Simulation summary

We ran ωB97M-V//r2SCAN+rVV10 on the reaction O-H* + Hf(NO3)4 → O-Hf(NO3)3* + HNO3 on methylated amorphous SiO2 (a model of SiOCH), with 2.8 Si-CH3 and 1.4 OH per nm² (1.45 nm² cell) (remark: r2SCAN+rVV10 missed its lab check on barriers; one patch of a glass that a learned potential made; the saddle covers only an earlier part of the step; the slab may have a lower form) and found that its ΔE‡ (from the adsorbed state) is 0.46 eV and its apparent barrier (transition state vs. separated reactants) is -0.68 eV. When the etch step (*Si)SiCl3 + HF(g) + H2O(g) → *SiH + H2O(g) + SiCl3F(g) (HF breaking the last Si-Si back bond, with H2O as the proton's relay) on (111) surface of silicon with one H atop every top-layer Si atom (cell area 1.15 nm²) is calculated with ωB97M-V//r2SCAN+rVV10 (remark: r2SCAN+rVV10 missed its lab check on barriers; a higher saddle may lie on the way; the saddle covers only a later part of the step), the ΔE‡ relative to the adsorbed state is 2.16 eV and the energy of the transition state relative to the isolated reactants is 1.43 eV. We ran r2SCAN+rVV10 on the reaction N-H* + HfCl4 → N-HfCl3* + HCl (first ligand exchange) on (10-10) surface of β-Si3N4 covered by 4.5 NH2 and 4.5 NH per nm² (surface supercell of 1.32 nm²) (remark: this method missed its lab check on barriers) and found that its transition-state energy relative to the adsorbed state is 0.54 eV, its apparent activation energy (TS relative to the separated reactants) is -1.59 eV, its barrier for the back reaction of the adsorbed products is 0.35 eV and its overall activation energy, largest rise from any state to a later one, with desorption included is 1.63 eV. When the etch step (*Ge)(*Si)(*SiCl)GeCl + HCl(g) → (*Ge)(*Si)GeCl2 + *SiHCl (HCl breaking the Ge-Si dimer bond) on Si0.5Ge0.5(100)-(2×1), with one Cl on each dimer atom (at the Ge that starts bonded to Cl at 2.16, Si at 2.41, Si at 2.47 and Ge at 2.44 Å, whose 2.47 Å bond breaks, 1.22 nm² cell) is calculated with r2SCAN+rVV10 (remark: this method missed its lab check on barriers; a lower path may exist; one random arrangement of the alloy), the intrinsic activation barrier (referenced to the adsorbed reactants) is 1.82 eV, the E(TS) − E(separated reactants) is 1.65 eV, the activation energy of the reverse reaction is 1.57 eV and the overall energy barrier (largest rise from any state to a later one) is 1.82 eV.